DFT results

Ba₃PtO₄ (I4/mmm) was studied in DD-r2SCANH, where its calculated smallest direct gap equals 3.658 eV.